When tetragonal Pd1 Pt1 Si1 (#129) is calculated with MACE-MPA-0 (machine-learned potential), the volume is 16 Å³/atom.

We ran optB88-vdW on orthorhombic Cr1 Mo6 Ta1 (#65) and found that its density of states within about 0.2 eV of the Fermi level is 0.651 states/eV per atom.